DFT results

Calculations on monoclinic Hf$_{2}$Fe$_{7}$ (C2/m, monoclinic) with r2SCAN yield an average energy of a set of vacancies of 2.63 eV.
Calculations on monoclinic monocalcium aluminate (P2$_{1}$/m, monoclinic) with evGW0 yield a calculated band gap of 8.6 eV.
With r2SCAN, we obtain for cubic Sr$_{3}$Nb$_{4}$O$_{12}$ (Im$\bar{3}$, cubic) a degree of elongation of the equilibrium particle shape of 1, a flatness of the Wulff construction of 1, a weighted surface energy of the Wulff shape of 1.257 J/m2 and an energy of formation for a particle 5 nanometres in size of -2.989 eV/atom.
Calculations on cubic LiPt$_{3}$ (Pm$\bar{3}$m, cubic) with r2SCAN yield a formation energy of -0.5 eV/atom.
Calculations on Ba3SbAs (P21/c) with r²SCAN+rVV10 yield a bulk modulus B of 28 GPa.
With r2SCAN, we obtain for triclinic Cd$_{3}$Zn$_{8}$SnTe$_{12}$ (P1, triclinic) a smallest principal value of the conduction-band effective mass tensor of 0.13 m₀, a heaviest principal electron mass of 0.22 m₀, an interband spacing to the next-higher band at the electron band edge of 0.70 eV, a smallest vertical gap to the next band up among states near the conduction band edge of 0.59 eV, an abs(E$_{c}$↑ − E$_{c}$↓) of 0.00 eV and a hole effective mass in the lightest direction of 0.23 m₀.
With r²SCAN+rVV10, we obtain for rhombohedral ordered GeTe$_{0.5}$Se$_{0.5}$ (R3m, rhombohedral) a density ρ of 5.83 g/cm³, an energy above the lowest-energy combination of other phases of 53 meV per atom and an energy of cohesion of 3.42 eV/atom.
With r2SCAN, we obtain for the (100) surface of HfReMn (Amm2) an E$_{ads}$(F) from r2SCAN of -2.787 eV.